Calculated properties

Y2NBi [P4/nmm, tetragonal], (100) surface plane, thickness t = 9.0 Å | HSEsol | calculated E_g (direct) 0.687 eV
V2Ru2Ga [Cmcm, orthorhombic] | MS-PBEl | DOS within ~0.2 eV of E_F 0.447 states/eV per atom
La2OSe2 [Cmc21, orthorhombic], (100) surface plane, thickness t = 8.3 Å | DFT-PBEsol | ionization potential (IP) 4.59 eV
Co2NiSi3, (11-20)-cut slab, around 8 Å thick, {110} surface in the parent cubic setting, substitutional Mn on the outermost Co sites | DFT (LDA) | calculated electronic band gap 0.00 eV
La3Ir2 [R-3, rhombohedral], Y on the La site (YLa) (14-fold site), 1 out of 18 | DFT-r2SCAN | DOS within ~0.4 eV of E_F 0.766 states/eV per atom
Ga2GeSe [I-42d, tetragonal], (110) surface plane, thickness t = 4.0 Å | HISS | calculated E_g (direct) 2.228 eV
Ti2Ni2Ag [P4/mbm, tetragonal], Zr on the Ti site (ZrTi), 1 out of 12 | DFT-r2SCAN | lattice parameter a 6.944 Å | c 2.969 Å | mean dopant–neighbour distance over the 6 closest atoms 2.623 Å | relative change in volume per atom 1.464 %
Pd5InSe [P4/mmm, tetragonal], S on the Se site (SSe), 1 out of 4 | r2SCAN+SOC (remark: doubtful: it includes the strain energy of another functional's geometry) | ΔE_sub -0.06 eV
ZrAuGaSn [Pmmm, orthorhombic], neutral Au antisite on the Zr site (AuZr), 32-atom simulation cell, with respect to the elemental phases | DFT-r2SCAN | E_f 2.68 eV
CsBeF3 [P212121, orthorhombic] | DFT-r2SCAN | formation energy from the elements -3.39 eV per atom
Cu6MnWSe8 [P-4m2] | r2SCAN+rVV10 | highest spin magnetic moment among all atomic sites 3.587 Bohr magnetons
BaAl2Sn2 [P4/nmm, tetragonal], (100) surface plane, thickness t = 7.6 Å | DFT-r2SCAN | calculated electronic band gap 0.00 eV
Nb2Se3 [P3m1, trigonal] | r2SCAN+D3(BJ) | formation energy from the elements -0.95 eV per atom
KTl4Br5 [Immm, orthorhombic], Se on the Br site (SeBr) (site 1 of 3), 1 out of 15 | DFT-HSE06 | calculated largest gap near E_F 2.689 eV | calculated occupied-unoccupied gap 0.000 eV
Ti3WAl2 [P4/mmm], neutral W vacancy, 24-atom cell | DFT-r2SCAN | average outward displacement of the defect's nearest neighbors -0.027 Å | maximum host-atom displacement 0.079 Å
BaYCuSe3 [P21/m, monoclinic] | vdW-DF-C09 | calculated electronic band gap 0.71 eV